First-principles data

formula; symmetry; functional; result
ReCu2Br6; P-3; r2SCAN+rVV10; "density 5.76 g/cc; energy relative to the most stable decomposition products 59 meV/atom; cohesive energy (E_coh) 3.16 eV atom⁻¹"
In2Cu2Pd3Ni; C2/m; r²SCAN; "density 10.35 g/cc; energy relative to the most stable decomposition products 76 meV/atom; cohesive energy (E_coh) 3.98 eV atom⁻¹; Fermi-level density of states 0.23 per eV per atom"